Simulation summary

La<sub>2</sub>Pt<sub>4</sub>Al<sub>3</sub>Si in C222, gallium at the platinum position (site 3 of 3), 1 of 12 replaced
functional: MGGAC
near-Fermi-level density of states (DOS, window half-width ≈ 0.4 eV): 0.531 states/eV per atom

HfWZn<sub>4</sub> in F-43m
functional: PBEsol
remark: doubtful: the average over energy may be far from the value at the Fermi level itself, and can even change the other way
near-Fermi-level density of states (DOS, window half-width ≈ 0.4 eV): 0.632 states/eV per atom

LaRu in P6<sub>3</sub>/mmc
functional: rev-vdW-DF2
remark: doubtful
near-Fermi-level density of states (DOS, window half-width ≈ 0.4 eV): 0.596 states/eV per atom

Hf<sub>6</sub>Ta<sub>4</sub>Ga<sub>5</sub>Ge in Amm2, distant dopant pair
functional: HSE06
near-Fermi-level density of states (DOS, window half-width ≈ 0.4 eV): 0.291 states/eV per atom

aluminum diboride in P6/mmm, silver at the aluminum position, 1 of 24 replaced
functional: SG4
near-Fermi-level density of states (DOS, window half-width ≈ 0.4 eV): 0.129 states/eV per atom

La<sub>2</sub>Pt<sub>2</sub>GaGe<sub>5</sub> in Amm2
functional: PBEsol
near-Fermi-level density of states (DOS, window half-width ≈ 0.4 eV): 0.323 states/eV per atom
excess enthalpy over a mechanical mixture of I4mm LaPtGa<sub>3</sub> and I4mm LaPtGe<sub>3</sub>: -8.446 meV per atom

BaPd<sub>2</sub>Al<sub>9</sub> in P6/mmm, nickel at the palladium position, 1 of 4 replaced
functional: LDA
near-Fermi-level density of states (DOS, window half-width ≈ 0.4 eV): 0.346 states/eV per atom

Zr5Cu3 in P4/mmm, neutral O interstitial, 32-atom cell
functional: HSEsol
near-Fermi-level density of states (DOS, window half-width ≈ 0.4 eV): 0.626 states/eV per atom

Y<sub>8</sub>Cu<sub>5</sub>AuZn<sub>2</sub> in I4/mmm
functional: r2SCAN
near-Fermi-level density of states (DOS, window half-width ≈ 0.4 eV): 0.646 states/eV per atom
excess enthalpy over a mechanical mixture of P4/mmm Y<sub>4</sub>Au<sub>3</sub>Zn and P4/mmm Y<sub>4</sub>Cu<sub>3</sub>Zn: 0.893 meV per atom

Ti2RhNiSb2 in R3m, P substituting for Sb (next to 3 Ni, 1 Rh and 6 Ti), 1 in 8
functional: HSE06
remark: doubtful: the cells may be in different spin or electronic states, so their differences needn't come from the stated change
near-Fermi-level density of states (DOS, window half-width ≈ 0.4 eV): 0.404 states/eV per atom

TaNb<sub>2</sub>Mo<sub>2</sub>Si<sub>10</sub> in Fmmm, neutral missing molybdenum atom, cell size N<sub>atoms</sub> = 45
functional: r2SCAN+SOC
near-Fermi-level density of states (DOS, window half-width ≈ 0.4 eV): 0.338 states/eV per atom

kotulskite (PdTe) in P63/mmc
functional: PBEsol
near-Fermi-level density of states (DOS, window half-width ≈ 0.4 eV): 0.509 states/eV per atom

Hf<sub>3</sub>V<sub>2</sub>Ge<sub>3</sub> in P6<sub>3</sub>/mcm
functional: HSE06
near-Fermi-level density of states (DOS, window half-width ≈ 0.4 eV): 0.414 states/eV per atom

TiWGe<sub>2</sub>Si<sub>2</sub> in F222
functional: HSE06
near-Fermi-level density of states (DOS, window half-width ≈ 0.4 eV): 0.218 states/eV per atom

TiPd<sub>2</sub>In in Fm-3m
functional: r2SCAN+SOC
near-Fermi-level density of states (DOS, window half-width ≈ 0.4 eV): 0.716 states/eV per atom

Sr3TiAl2O9 in P-3m1, Zn substituting for Al, 1 in 6
functional: r2SCAN+D3(BJ)-ATM
near-Fermi-level density of states (DOS, window half-width ≈ 0.4 eV): 0.588 states/eV per atom